Simulation summary

r2SCAN meta-GGA run on N₅Ru₂Zr₈ in P3̄m1 (remark: the magnetic order is undecided) finished: total magnetic moment per atom = 0.02 μB per atom